Crystal, Space group, System, Functional, Remark, Result
orthorhombic hafnia (HfO2), Pca21, "La_Hf-H_i, charge 0, C1 symmetry, local vibrational mode: the highest of 2, mainly a stretch of O-H", PBEsol at r²SCAN's lattice, -, harmonic frequency 3357 1/cm
Q³ α-cristobalite SiO2(101) surface (4.9 SiOH nm⁻²), -, "band of the rock of CH3 bonded to N (mixed with the N-C stretch of CH3 bonded to N; antisymmetric deformation of CH3 bonded to N; the highest in wavenumber of 3 such; one mode per cell) at the reacting site after the step O-Hf(C5H5)(NMe2)2* → O-HfH(C5H5)(NMe2)* + MeN=CH2 (earlier: HfCp(NMe2)3 binds at O-H and loses NMe2 as HNMe2), 1.6 nm² surface cell", r²SCAN+rVV10, such values missed their lab check in r2SCAN+rVV10; the product may have lower forms, harmonic vibrational frequency 1286 1/cm
hexagonal lanthana, P-3m1, "Hf_La-N_O, charge -2, at a 4-fold site of O, C1 but nearly Cs symmetry, local vibrational mode: the highest of 2, mainly a stretch of Hf-N", HSE06 at r²SCAN's lattice, "its lab check passed, but had no case like this", harmonic frequency 712 1/cm
cubic diamond (carbon), -, "Sn_C-C_i, charge -1, Cs symmetry, local vibrational mode: the 4th highest of 5 found about its light atoms, mostly of atoms other than the defect's C", r²SCAN, "the defect has a further local mode, which wasn't calculated", harmonic frequency 1481 1/cm